MnFe3Cr2(PO4)6 in P1 was studied in r2SCAN+U, where its magnetisation equals 0.028 T.

Within DFT-r2SCAN, Ce2Th3PuP6 in C2/m is found to have a magnetisation of 0.13 T and a spin polarisation at Fermi level of 10 %.

Within DFT-r2SCAN, Na3NpTi2S6 in C2/m is found to have a magnetisation of 0.29 T and a spin polarisation at Fermi level of 100 %.

Within DFT-r2SCAN, V12ZnAl3 in Pmmm is found to have a magnetisation of 0.41 T and a spin polarisation at Fermi level of -28 %.

LiPa2UO8 in F222 was studied in DFT-r2SCAN, where its magnetisation equals 0.077 T.

Within DFT-r2SCAN, Mn6Co5Zn in Cmmm is found to have a magnetisation of 2.14 T and a spin polarisation at Fermi level of 70 %.

Within r2SCAN+U, Ba3Cu3Sc4O12 in I4/mcm is found to have a magnetisation of 0.12 T.

Ni was studied in DFT-r2SCAN, where its magnetisation equals 0.82 T and its spin polarisation at Fermi level equals -76 %. Experimentally, it has a saturation magnetisation of 0.61 T (fcc, 293 K).

NaGdTi2O6 in Pmn2_1 was studied in DFT-r2SCAN, where its magnetisation equals 0.73 T.

Fe6Ni5Zn in Cmmm was studied in DFT-r2SCAN, where its magnetisation equals 1.73 T and its spin polarisation at Fermi level equals -58 %.

LiGaCrO4 in C2/c was studied in r2SCAN+U, where its magnetisation equals 0.33 T.

Np3Se4 in I-43d was studied in DFT-r2SCAN, where its magnetisation equals 0.86 T and its spin polarisation at Fermi level equals 100 %.

VNi2Zn in Fm-3m was studied in DFT-r2SCAN, where its magnetisation equals 0.30 T and its spin polarisation at Fermi level equals -32 %.

Within DFT-r2SCAN, Fr2NaGdF6 in Fm-3m is found to have a magnetisation of 0.42 T.

Within r2SCAN+U, Li2GaMoF8 in Cmmm is found to have a magnetisation of 0.26 T.

Within DFT-r2SCAN, CrFe14Ge in Cmmm is found to have a magnetisation of 2.03 T and a spin polarisation at Fermi level of -42 %.

CsPuGeSe4 in P-1 was studied in r2SCAN+rVV10, where its magnetisation equals 0.27 T.

CaGdNi2Al4 in Amm2 was studied in DFT-r2SCAN, where its magnetisation equals 0.61 T and its spin polarisation at Fermi level equals -5 %.

Within r2SCAN+U+rVV10, RbAgMnBr6 in P312 is found to have a magnetisation of 0.12 T.

Within DFT-r2SCAN, Sc6RhZn3 in P2_1/m is found to have a magnetisation of 0.042 T and a spin polarisation at Fermi level of 34 %.

Fe2Ir in Cmcm was studied in DFT-r2SCAN, where its magnetisation equals 2.09 T and its spin polarisation at Fermi level equals -31 %.

Within r2SCAN+rVV10, C24H18CuN2O8 in P-1 is found to have a magnetisation of 0.022 T.

Cs2PuI5Cl in I4mm was studied in r2SCAN+rVV10, where its magnetisation equals 0.12 T.

Within DFT-r2SCAN, Ni4Ir2GaSi in P-4m2 is found to have a magnetisation of 0.33 T and a spin polarisation at Fermi level of -64 %.

Pd9Pt2Ag in P4/mmm was studied in DFT-r2SCAN, where its magnetisation equals 0.23 T and its spin polarisation at Fermi level equals -36 %.

Sc5InSi2 in I4/mcm was studied in DFT-r2SCAN, where its magnetisation equals 0.058 T and its spin polarisation at Fermi level equals 8 %.

Rb2Cu(SO4)2·6H2O in P2_1/c was studied in r2SCAN+U, where its magnetisation equals 0.034 T.

Within r2SCAN+rVV10, Na4UPu3Se8 in R-3m is found to have a magnetisation of 0.50 T.

Within r2SCAN+rVV10, ZnCr2Te4 in Fd-3m is found to have a magnetisation of 0.38 T and a spin polarisation at Fermi level of 63 %.

Within DFT-r2SCAN, Ni9Se8 in Fm-3m is found to have a magnetisation of 0.16 T and a spin polarisation at Fermi level of 35 %.

Within DFT-r2SCAN, FeTa4Se8 in P6_3/mmc is found to have a magnetisation of 0.14 T and a spin polarisation at Fermi level of 1 %.

BaWF6 in C2/m was studied in r2SCAN+U, where its magnetisation equals 0.19 T.